Computed values

Crystal  System  Theory  Remark  Result
Cl interstitial in amorphous In-Ga-Zn-O (In:Ga:Zn = 1:4:1)  form at this site for q = -1: chloride ion, bonds: Cl–Zn 2.33 Å and Cl–In 2.71 Å, EC − EF = 0 eV, reference: ½Cl2  HISS  a learned potential made the glass; not checked against measurements; one site in one model  ΔEf (charge -1) -1.56 eV
surface-bound Mo(PF3)3 on (001)-oriented, Mo/N-terminated beta-phase Mo2N  -  rev-vdW-DF2  this method missed its lab check  E_form using solid Mo and HF, PH3 and H2 gases as references -7.14 eV